Simulation summary

* tetragonal Sc₄CoCu₃ (space group No. 123): SevenNet-l3i5 (machine-learned potential) stiffness matrix element C44 26.74 GPa, ν_VRH 0.364, longitudinal sound velocity v_l (polycrystalline) 5.245 km s⁻¹, shear sound speed (polycrystalline) 2.424 km s⁻¹, θ_D^el 317.5 K
* tetragonal Ir₅CoAl₄ (space group No. 123): PET-OMat-S (machine-learned potential) stiffness matrix element C44 135.2 GPa, ν_VRH 0.292, longitudinal sound velocity v_l (polycrystalline) 5.231 km s⁻¹, shear sound speed (polycrystalline) 2.833 km s⁻¹, θ_D^el 394.4 K
* tetragonal SrRhCoAs₂ (space group No. 119): PET-OMat-S (machine-learned potential) stiffness matrix element C44 24.88 GPa, ν_VRH 0.345, longitudinal sound velocity v_l (polycrystalline) 3.884 km s⁻¹, shear sound speed (polycrystalline) 1.887 km s⁻¹, θ_D^el 234.8 K
* Mn2AuN (space group R-3m): PET-OMat-S (machine-learned potential) stiffness matrix element C44 66.69 GPa, ν_VRH 0.315, longitudinal sound velocity v_l (polycrystalline) 4.478 km s⁻¹, shear sound speed (polycrystalline) 2.325 km s⁻¹, θ_D^el 339.2 K